* SiO2 on Si(110), Si dangling bond (backed by three O) with B in place of the Si (charge 0; 4.1 Å into the amorphous SiO2 from the interface; nearest its centre are B at 0.0 Å, O at 1.4 Å and O at 1.4 Å) in a stack: PBEsol on HSE06 geometries (remark: atoms' shifts narrowly missed their lab check; one small model of the interface) mean initial-state O 1s core-electron binding energy shift (ΔCEBE) induced by the defect on 2 atoms lying 3.4 Å from its centre 0.03 eV, initial-state shift in the 1s binding energy of one oxygen atom caused by the defect centered 3.5 Å away -0.01 eV, initial-state shift in the 1s binding energy of one oxygen atom caused by the defect centered 3.6 Å away -0.02 eV, initial-state shift in the 1s binding energy of one oxygen atom caused by the defect centered 3.7 Å away 0.02 eV, initial-state shift in the 1s binding energy of one oxygen atom caused by the defect centered 3.8 Å away 0.02 eV, initial-state shift in the 1s binding energy of one oxygen atom caused by the defect centered 3.9 Å away 0.04 eV
* a-Al$_{2}$O$_{3}$/a-In$_{3}$GaZn$_{2}$O$_{8}$ stack, O vacancy with added H (charge +3; 4.7 Å into the amorphous Al2O3 from the interface; nearest its centre are H at 0.0 Å, O at 1.0 Å and O at 2.1 Å) in a stack: PBEsol on HSE06 geometries (remark: atoms' shifts narrowly missed their lab check; one small model of the interface; includes a wider rearrangement of the stack; atoms move off their sites; the passivant doesn't stay bonded at the defect) initial-state shift in the 1s binding energy of one oxygen atom caused by the defect centered 1.0 Å away 2.16 eV, initial-state shift in the 1s binding energy of one oxygen atom caused by the defect centered 2.1 Å away 1.17 eV, mean initial-state Al 2p core-electron binding energy shift (ΔCEBE) induced by the defect on 2 atoms lying 2.4 Å from its centre 0.64 eV, initial-state O 1s core-level shift (CLS) in binding energy due to the defect for a single atom at 2.6 Å from its centre (lower in value of 2 inequivalent sites there) 0.26 eV, initial-state O 1s BE shift due to the defect for the atom with the higher of 2 distinct values 2.6 Å from its center 2.01 eV, initial-state shift in the 2p binding energy of one aluminum atom caused by the defect centered 2.6 Å away 0.31 eV